hydroxylated hexagonal La2O3(0001), with 10.0 OH per nm², N atom (in C4H12N2Zr; bonded to 2 C and Zr; one of 2 alike) of the adsorbed product of the step O-H* + O-Zr(NMe2)3* → (O)2Zr(NMe2)2* + HNMe2 (earlier: Zr(NMe2)4 binds at O-H and loses NMe2 as HNMe2), coverage 0.83 per nm²
functional: r²SCAN on r²SCAN+rVV10 geometries
remark: one of several forms of this termination; the surface is metastable, as it has a lower form; the product may have lower forms
ground-state Bader charge of N: -1.32 e
initial-state N 1s CLS range over like atoms (max − min): 0.14 eV

Al(100) surface carrying 18.9 adsorbed sulfur atoms per nm², with no termination before adsorption, reaction H2S(g) → S(surface) + H2(g), lateral cell area of 1.27 nm²
functional: r²SCAN+rVV10
remark: this method missed its lab check; a rebuilt layer, which a real surface needn't reach
ΔE_r averaged over coverage from 0 to this value: -1.88 eV

Al7BN8 (Cm), Fe on Al's site, an ordered alloy, on the 4b site with 4 N neighbours at a mean 1.90 Å
functional: r²SCAN
local magnetic moment on the Fe atom in charge state +1, within its PAW sphere: 3.29 μB
local magnetic moment on the Fe atom in charge state 0, within its PAW sphere: 3.87 μB
local magnetic moment on the Fe atom in charge state -1, within its PAW sphere: 3.42 μB
local magnetic moment on the Fe atom in charge state -2, within its PAW sphere: 3.08 μB

substitutional Rh at the Ni site 4.3 Å below the Al-terminated NiAl(100) surface
functional: rev-vdW-DF2
remark: this method missed its lab check on pure metals; the clean slab may be magnetic
E_sub (Rh from Rh(s), Ni to FM Ni(s)): -0.65 eV

a-HfO2 (6.7 OH/nm²), N atom (in C6H18N3Zr; bonded to 2 C and Zr; one of 3 alike) of the adsorbed product of the step O-H* + Zr(NMe2)4 → O-Zr(NMe2)3* + HNMe2, θ = 0.84 nm⁻²
functional: PBEsol ΔSCF on r²SCAN+rVV10 geometries
remark: its lab check passed, but had no case like this; one small patch, and a learned potential made the glass; the product may have lower forms
BE(N 1s) relative to E_vac of the surface prior to adsorption (single-line experimental calibration): 401.98 eV

H3PO4-assisted hydrolysis of the Ge–Ge bond in the germanium cluster model Ge(GeH3)3-GeH3 in aqueous solution, 3 extra explicit H2O, [etchant] = 1 M, direct route, no adduct
functional: LC-ωPBE-D3(BJ)/SMD//B3LYP-D4
remark: this method missed its lab check; a structure keeps a stray imaginary mode
relative Gibbs energy of the post-reaction complex (25 °C, separated reactants as zero): 58.0 kJ/mol

gas-phase oxidative addition Ir(acac)(cod) + CH4 → IrH(acac)(CH3)(cod), acac: acetylacetonate, cod: 1,5-cyclooctadiene
functional: ωB97M-V//ωB97X-D3(BJ)
Eckart tunnelling factor κ at 100 °C for the highest TS: 1.8
Eckart tunnelling factor κ at 200 °C for the highest TS: 1.4
Eckart tunnelling factor κ at 300 °C for the highest TS: 1.3
Eckart tunnelling factor κ at 400 °C for the highest TS: 1.2

4H-SiC (P63mc), F interstitial neighboring vanadium substituting for Si, 4H polytype, charge +1, spin 1/2, on the quasi-cubic site of Si, about C1 symmetry, nucleus: C with 3 Si at 1.82 to 1.87 Å and 1 V at 1.99 Å, 1.99 Å from the atom with the most spin
functional: HSE
isotropic ¹³C hyperfine coupling constant: -12.6 MHz
¹³C anisotropic hyperfine parameter b (A∥ = a + 2b): 2.94 MHz
spin density integrated over the atom's Voronoi cell: -0.001 electrons
l = 0 projected spin population in the atom's PAW sphere: -0.002 electrons
p-projected spin magnetization within the atom's PAW sphere: -0.008 electrons

near-interface C_O plus H in an a-HfO2/a-InGa3Zn2O8 stack, 1.9 Å deep in a-InGa3Zn2O8, measured from interface 1
functional: HISS
remark: one site in one model; includes a wider rearrangement of the stack; the passivant doesn't stay bonded at the defect; not checked against measurements
energy gain on capture of a free H atom (positive if bound) without change of the charge state +4: 0.13 eV
energy gain on capture of a free H atom (positive if bound) without change of the charge state +2: 0.15 eV

amorphous-phase As2Se3, reaction As-As + HF → As-F + H-As of one molecule with one As-As bond, 3-bond average, typical sites
functional: PBE0-D3(BJ) on r²SCAN+rVV10 geometries
remark: barely checked against measurements; a learned potential made the glass; probably about 0.2 eV too low, to judge by coupled cluster on molecules; at some sites a higher saddle may lie on the way
ΔE‡ (relative to the separated gas molecule and glass): 1.66 eV
reaction barrier measured from the molecule's most stable state beside the bond: 1.86 eV

mono-I-terminated Ge(100)-(2×1) (one I bonded to each dimer atom), etch step (*Ge)2(*GeI)GeI + Br(g) → (*Ge)2GeIBr + *GeI• (Br• breaking the Ge-Ge dimer bond), lateral cell area of 1.28 nm²
functional: r²SCAN+rVV10
remark: not checked against measurements; a ligand bridges two atoms, which the equation doesn't show; its electronic state is in doubt; without the halogen atom's spin-orbit coupling
energy of the product relative to the separated reactants: -0.52 eV

H-terminated Si(110) (one H per surface Si atom), ordered monolayer of the alkene C8H8 (Si-H* + R-CH=CH2 → Si-CH2CH2R*, R = phenyl), grafting density 3.19 molecules/nm², 2 per simulation cell
functional: r²SCAN+rVV10 on rev-vdW-DF2 geometries
remark: not checked against measurements
average reaction energy per adsorbate (uncoated surface and gas as reference, negative = favourable): -1.64 eV